First-principles data

Ca3Al2GaSi2NbO14 (space group C2, monoclinic)
functional: r2SCANh
remark: doubtful: it includes the strain energy of another functional's geometry
E_mix (ref. Ca3Al3Si2NbO14 and Ca3Ga3Si2NbO14, both P321): 0.403 meV per atom